CaKPO4 (space group Pnma) was studied in HSE06 hybrid DFT, where its calculated E_gap equals 7.22 eV. molybdenum pentafluoride (MoF5) (space group C2/c) was studied in r2SCAN+U+rVV10, where its calculated E_gap equals 1.42 eV. Within r2SCAN meta-GGA, HoPtIn (space group P-62m) (remark: 4f levels left out) is found to have a calculated E_gap of 0.00 eV. Within HSE06 hybrid DFT, ZnFeSiO4·H2O (space group Cc) is found to have a calculated E_gap of 2.97 eV. Within HSE06 hybrid DFT, Na3SiS3 (space group P21/c) is found to have a calculated E_gap of 3.95 eV. UHSeI (space group R3m) was studied in r2SCAN+rVV10, where its calculated E_gap equals 0.15 eV. intermetallic ScZr6Zn (space group Amm2) was studied in r2SCAN meta-GGA, where its calculated E_gap equals 0.00 eV. francium gold arsenide (Fr2AuAs) (space group Cmcm) was studied in HSE06 hybrid DFT, where its calculated E_gap equals 1.29 eV.